Simulation summary

Calculations on a single Mo adatom on W(211) with transition-state theory on RPBE with PBEsol's prefactor (remark: the same calculation in r2SCAN+rVV10 missed its lab check on barriers) yield a single-path hopping rate in the most favourable direction at 25 °C of 1.1 s⁻¹, a single-path hopping rate in the most favourable direction at 100 °C of 340 s⁻¹, a single-path hopping rate in the most favourable direction at 250 °C of 240000 s⁻¹ and a single-path hopping rate in the most favourable direction at 400 °C of 9e+06 s⁻¹.
With transition-state theory on RPBE with r2SCAN+rVV10's prefactor, we obtain for a single fluorine atom on the (111) face of copper (remark: the same calculation in r2SCAN+rVV10 missed its lab check on barriers; only a scale, as the barrier is under 3 kT) a single-path hopping rate in the most favourable direction at 25 °C of 2.6e+11 s⁻¹, a single-path hopping rate in the most favourable direction at 100 °C of 4.4e+11 s⁻¹, a single-path hopping rate in the most favourable direction at 250 °C of 8.1e+11 s⁻¹ and a single-path hopping rate in the most favourable direction at 400 °C of 1.1e+12 s⁻¹.